{"formula": "platinum (Pt)", "sg": "Fm-3m, No. 225", "case": "{100}-microfaceted close-packed step (A step) on the (111) surface, unreconstructed, one layer high, from the vicinal (223) surface with terraces 11.2 Å wide, for the Pt atom with 7 neighbours within 3.32 Å", "xc": "PBEsol", "outward displacement from the bulk position normal to the vicinal surface [Å]": -0.19, "average relative bond-length change Δd/d_bulk [%]": -2.1, "occupied d-band center relative to the Fermi level [eV]": -2.59}
{"formula": "aluminium (Al)", "sg": "Fm-3m, No. 225", "case": "kink in the [011]-oriented step on the (100) surface, unreconstructed, from the vicinal (11 -2 1) surface with kinks 8.5 Å apart and terraces 10.4 Å wide, mean over the Al atoms with 10 neighbours within 3.41 Å", "xc": "PBEsol", "outward displacement from the bulk position normal to the vicinal surface [Å]": 0.08, "average relative bond-length change Δd/d_bulk [%]": 0.3}